{"formula": "2×1 reconstructed Si₀.₅Ge₀.₅(100) surface, each dimer atom bearing one H, with O added at a density of 1.6 per square nanometre", "case": "recoil ejection of SiH from the surface, outward normal recoil of the whole SiH group, 2 Si-Ge and 1 Si-O bonds to the surface, Si 1.36 Å below the highest atom, 1.22 nm² cell at 0 K", "xc": "r2SCAN molecular dynamics", "remark": "not checked against measurements; a weaker kick sends it skimming sideways, and might free it in the end", "threshold recoil energy [eV]": 11.2, "ratio of the threshold recoil energy to the frozen-atom removal energy": 1.37}
{"formula": "HfO₂", "case": "PKA on the O sublattice, monoclinic baddeleyite, a < b < c, β = 99°, PKA coordinated by 4 Hf, 192-atom supercell at 0 K, recoil direction about 3° from [100] and 61° from the direction to a bonded neighbor, impact parameter 1.1 Å to the O atom 2.8 Å ahead", "xc": "r2SCAN molecular dynamics", "farthest excursion of the struck atom (after a recoil of 11.9 eV) [Å]": 1.79, "farthest excursion of the struck atom (after a recoil of 14.3 eV) [Å]": 2.49, "farthest excursion of the struck atom (after a recoil of 17.2 eV) [Å]": 2.92, "farthest excursion of the struck atom (after a recoil of 20.6 eV) [Å]": 3.40, "farthest excursion of the struck atom (after a recoil of 24.8 eV) [Å]": 4.12, "farthest excursion of the struck atom (after a recoil of 29.7 eV) [Å]": 4.30}
{"formula": "B-for-Si substitution at the commensurate interface of tetragonal MoSi₂(110) with two-layer graphene", "case": "lowest-energy site, 0.71 nm² per solute atom, 4:13 surface-cell supercell match, 13.9° in-plane twist, strain of 2.1% and 1.8% applied to graphene", "xc": "r2SCAN+rVV10", "remark": "an idealized interface, with no sites tried inside the graphene", "shortest B-Si distance from the solute [Å]": 2.00, "shortest B-Mo distance from the solute [Å]": 2.32, "Bader charge of the B solute [e]": -1.67, "Voronoi volume of the B solute [Å³]": 12.9}
{"formula": "the reaction Mo(N(CH3)2)4(g) + 4 N2H4(g) → Mo(s) + 8 HCN(g) + 16 H2(g) + 2 N2(g)", "xc": "rev-vdW-DF2", "remark": "this method missed its lab check, putting depositions too far uphill", "electronic reaction energy [eV]": 12.27, "reaction free energy with each gas at 1 bar (200 °C) [eV]": -5.23, "reaction free energy with each gas at 1 bar (300 °C) [eV]": -8.04, "reaction free energy with each gas at 1 bar (400 °C) [eV]": -10.89}
{"formula": "a-InGaZnO₄ at a low density of 5.53 g/cm³", "case": "O atom (neighbours Ga at 1.81 Å (which has 4 O), Zn at 2.11 Å (4 O), In at 2.24 Å (4 O), In at 2.49 Å (5 O); 2.14 Å from the defect) at an O vacancy (charge +2; the missing O was bonded to 2 In and 1 Ga; nearest metals In at 2.2 Å, Ga at 2.3 Å, In at 2.4 Å, In at 3.3 Å and Ga at 3.6 Å), broadening = 1 eV, energy calibrated to expt. ZnO peak", "xc": "r2SCAN with half a core hole", "remark": "not checked against measurements; a learned potential made the glass", "peak cross-section of the O K-edge absorption (1st of 4 peaks) [Mb]": 1.18, "peak cross-section of the O K-edge absorption (2nd of 4 peaks) [Mb]": 0.99, "peak cross-section of the O K-edge absorption (3rd of 4 peaks) [Mb]": 0.48, "peak cross-section of the O K-edge absorption (4th of 4 peaks) [Mb]": 0.47}
{"formula": "OH-covered β-Ga₂O₃(010) (terminal hydroxyl density 5.8 nm⁻², bridging hydroxyl density 5.8 nm⁻²)", "case": "N atom (in C6H18N3Zr; bonded to 2 C and Zr; one of 2 alike) of the adsorbed product of the step O-H* + Zr(NMe2)4 → O-Zr(NMe2)3* + HNMe2, surface concentration Γ = 0.73 nm⁻²", "xc": "HSE06 ΔSCF on r2SCAN+rVV10 geometries", "remark": "not checked against measurements; the product may have lower forms", "core-level N 1s binding-energy shift (relative to N bonded to 2 C and Zr in gaseous Zr(NMe2)4) [eV]": -0.74}
{"formula": "clean GaAs(110) surface", "case": "surface As atom (bonded to 3 Ga, and to Si of the adsorbate; 0.3 Å below the adsorbate-free surface's top heavy atom) beside the adsorbed product of the step Si2Cl6 → SiCl3* + SiCl3* (SiCl3 = trichlorosilyl), surface concentration Γ = 0.74 nm⁻²", "xc": "PBEsol ΔSCF on r2SCAN+rVV10 geometries", "remark": "its lab check passed, but had no case like this; its calibration, in a metal, may not carry over; the product may have lower forms", "core-level As 3d5/2 binding energy (from the vacuum level of the adsorbate-free surface, calibrated to one measured line) [eV]": 46.43}
{"formula": "nitrided SiO₂ film on a 4H-SiC(112̄0) substrate", "case": "C atom (bonded to 4 Si at 1.83 to 1.91 Å; 2.2 Å from the defect's centre; 2.2 Å into the 4H-SiC from the interface) at interstitial H (charge -1; 3.7 Å into the 4H-SiC from the interface) in a stack", "xc": "hybrid DFT (HSE06)", "remark": "one small model of the interface", "intrinsic-atomic-orbital (IAO) charge of C (ground state) [e]": -1.13}